| Crystal | Symmetry | Case | Method | Electron effective mass m* [m0] |
|---|---|---|---|---|
| CI$_{2}$Se$_{4}$ | Pna2$_{1}$, No. 33 | 4 GPa | vdW-DF3-opt1 | 0.33 |